* chalcopyrite copper aluminum sulfide(110) slab (No. 122): the study of adsorption in HSE06 (starting from r2SCAN's structures) H adsorption energy (HSE06) 0.89 eV
* Y₂AlVO₆(211̄) slab (No. 14), slab: large: the study of adsorption in HSE06 (starting from r2SCAN's structures) H adsorption energy (HSE06) -0.19 eV